{"formula": "Na2BaWO5", "sg": "Ama2", "xc": "HSE06 hybrid DFT", "calculated direct gap E_g^dir [eV]": 4.84}
{"formula": "beta-CrO(OH)", "sg": "Pmn2₁", "xc": "GGA-PBE", "calculated direct gap E_g^dir [eV]": 1.59}